According to rev-vdW-DF2, Ni(CH3CH(CH3)NCHCNCH(CH3)CH3) adspecies on the Si-terminated (111) surface of NiSi2 has a shortest adsorbate-to-substrate Ni–Si bond distance of 2.28 Å, a shortest bond from adsorbate Ni to surface Ni of 2.61 Å, a shortest adsorbate-to-substrate N–Si bond distance of 1.88 Å, a shortest adsorbate-to-substrate C–Si bond distance of 1.91 Å, a max. C-C bond length (adsorbate) of 1.53 Å and a longest C–N bond in the adsorbed species of 1.49 Å.
At the rev-vdW-DF2 level, NiF adsorbed on Ni/Si-terminated NiSi(111) (remark: a bond is so stretched that an adsorbate may be little more than its pieces; some starts fell apart, so it may be short-lived) shows a shortest adsorbate-to-substrate Ni–Si bond distance of 2.25 Å, a shortest bond from adsorbate Ni to surface Ni of 2.42 Å and a shortest adsorbate-to-substrate F–Si bond distance of 1.71 Å.
According to rev-vdW-DF2, NiCl adsorbed on Ni-terminated δ-Ni2Si(100) (axes b < a < c) has a shortest adsorbate-to-substrate Ni–Si bond distance of 2.25 Å, a shortest bond from adsorbate Ni to surface Ni of 2.45 Å, a shortest adsorbate-to-substrate Cl–Ni bond distance of 2.43 Å and a nickel–chlorine bond length in the adsorbate of 2.21 Å.